DFT results

[r²SCAN+U+rVV10] orthorhombic V₃BO₆ in Pnma, no. 62: bulk modulus = 204 GPa
[r2SCAN meta-GGA] rhombohedral trithorium tetranitride in R-3m, no. 166: bulk modulus = 155 GPa
[r2SCAN meta-GGA] CuPS in Pnma: bulk modulus = 88 GPa
[r2SCAN meta-GGA] NdNiRu in Imma: bulk modulus = 139 GPa
[r²SCAN+rVV10] hexagonal BiZnRb in P6₃/mmc, no. 194: bulk modulus = 25 GPa
[r2SCAN meta-GGA] tetragonal Ir₈Mn in I4/mmm, no. 139: bulk modulus = 331 GPa
[r2SCAN meta-GGA] orthorhombic CoMn₂B₂ in Cmmm, no. 65: bulk modulus = 219 GPa
[r2SCAN meta-GGA] cubic GaMg₃N in Pm-3m, no. 221: bulk modulus = 81 GPa